DFT results

We ran GGA-PBEsol on Nb3MnSe6 in P6_322, no. 182 and found that its DOS near E_F (about ±0.4 eV) is 0.376 states/eV per atom, its near-E_F spin polarization is 46.94 % and its maximum site-projected spin moment is 3.685 μ_B.
When orthorhombic perovskite CaRuO3 (-1.6% uniaxial strain along [100]) is calculated with GGA-PBEsol, the DOS near E_F (about ±0.4 eV) is 0.668 states/eV per atom, the near-E_F spin polarization is -13.04 %, the maximum site-projected spin moment is 0.634 μ_B, the strain energy per atom is 1.471 meV/atom and the uniaxial stress σ (positive in tension) is -2.554 GPa.
We ran GGA-PBEsol on ordered Ta0.5Nb0.5N in Cm, no. 8 (-2% biaxial strain in the (010) plane) and found that its DOS near E_F (about ±0.4 eV) is 0.512 states/eV per atom, its strain energy per atom is 8.895 meV/atom and its ⟨σ_∥⟩ (tension positive) is -4.914 GPa.
When HfTa2NbO8 in Imm2, no. 44 is calculated with GGA-PBE, the DOS near E_F (about ±0.4 eV) is 0.375 states/eV per atom.
When AgCuSn2 in P3m1 is calculated with r²SCAN, the DOS near E_F (about ±0.4 eV) is 0.314 states/eV per atom.
When ordered Ge1.5Si1.5C in Pmm2, no. 25 is calculated with AM05, the DOS near E_F (about ±0.4 eV) is 0.168 states/eV per atom.
We ran PBE+D3(BJ) on GaAlNAs in P3m1, no. 156 and found that its DOS near E_F (about ±0.4 eV) is 0.107 states/eV per atom.
We ran GGA-PBEsol on Ta2CrC3 in C2/m, no. 12 (on the lattice of Ta2WC3) and found that its DOS near E_F (about ±0.4 eV) is 0.377 states/eV per atom, its near-E_F spin polarization is 8.37 % and its maximum site-projected spin moment is 1.817 μ_B.
We ran GGA-PBE on Sc3P2 in P4/m, no. 83 and found that its DOS near E_F (about ±0.4 eV) is 0.842 states/eV per atom.
We ran rev-vdW-DF2 on TaMoS2Se2 in P3m1 (+1.5% biaxial strain in the (0001) plane) (remark: doubtful: the average over energy may be far from the value at the Fermi level itself, and can even change the other way) and found that its DOS near E_F (about ±0.4 eV) is 0.364 states/eV per atom.
When La7Ni3 in P6_3mc, no. 186 is calculated with optB88-vdW, the DOS near E_F (about ±0.4 eV) is 1.085 states/eV per atom.
When PdNi in P-6m2 (spins alternating (10-11) planes) is calculated with GGA-PBE (remark: doubtful), the DOS near E_F (about ±0.4 eV) is 1.856 states/eV per atom.
We ran GGA-PBE on MnAl6 in Cmcm, no. 63 (+2.25% biaxial strain in the (001) plane, other dimensions held) and found that its DOS near E_F (about ±0.4 eV) is 0.357 states/eV per atom, its strain energy per atom is 11.52 meV/atom and its ⟨σ_∥⟩ (tension positive) is 5.084 GPa.
We ran WC on CoPd3Si8 in Cmmm, no. 65 and found that its DOS near E_F (about ±0.4 eV) is 0.272 states/eV per atom.
When WMo5C6 in Amm2, no. 38 (-1% uniaxial strain along [001]) is calculated with GGA-PBE, the DOS near E_F (about ±0.4 eV) is 0.211 states/eV per atom.
We ran DFT-LDA on CrTiCN in Cm (+1.2% biaxial strain in the (001) plane) and found that its DOS near E_F (about ±0.4 eV) is 0.522 states/eV per atom and its maximum site-projected spin moment is 1.523 μ_B.
When Hf3V2Se10 in P-3m1, no. 164 (-3% biaxial strain in the (0001) plane) is calculated with PBE+D3(BJ) (remark: doubtful), the DOS near E_F (about ±0.4 eV) is 0.411 states/eV per atom, the maximum site-projected spin moment is 1.129 μ_B and the strain energy per atom is 15.96 meV/atom.
We ran r2SCAN+rVV10 on Ta2WMoSe8 in Pmm2 (+3.6% biaxial strain in the (010) plane) (remark: doubtful) and found that its DOS near E_F (about ±0.4 eV) is 0.421 states/eV per atom.
When Ta3AlC2 in P63/mmc is calculated with RPBE, the DOS near E_F (about ±0.4 eV) is 0.206 states/eV per atom.
We ran PBE+D3(BJ) on TaMo3Se8 in Imm2, no. 44 (+0.5% biaxial strain in the (010) plane) (remark: doubtful) and found that its DOS near E_F (about ±0.4 eV) is 0.267 states/eV per atom.
We ran GGA-PBEsol on Ga5SbAs6 in P3m1, no. 156 (on the lattice of Ga5AlAs6) and found that its DOS near E_F (about ±0.4 eV) is 0.255 states/eV per atom.
We ran rSCAN on ZrNbO4 in P21/m (remark: doubtful) and found that its DOS near E_F (about ±0.4 eV) is 0.537 states/eV per atom.
We ran PBE+D3(BJ) on Cu6SeS5 in P3m1, no. 156 (at 1.5 GPa) and found that its DOS near E_F (about ±0.4 eV) is 0.326 states/eV per atom.
When Cd5ZnO6 in P-6m2, no. 187 is calculated with PBE+rVV10L (remark: doubtful), the DOS near E_F (about ±0.4 eV) is 0.046 states/eV per atom.